Simulation summary

According to ωB97M-V//ωB97X-D3(BJ), gaseous WO(OMe)⁻ (anion of: methoxooxotungsten) (remark: a ground state's spin is unsure) has a ground-state spin multiplicity of 3. According to ωB97M-V//ωB97X-D3(BJ), gaseous Ru(cod)(CO)⁻ (anion of: carbonyl(1,5-cyclooctadiene)ruthenium) has a ground-state spin multiplicity of 2. According to ωB97M-V//ωB97X-D3(BJ), gaseous WF2Cl (name: chlorodifluorotungsten) has a ground-state spin multiplicity of 4. At the ωB97M-V//ωB97X-D3(BJ) level, gaseous Si(NMe2)⁻ (anion of: (dimethylamido)silicon) (remark: a ground state's spin is unsure) shows a ground-state spin multiplicity of 3.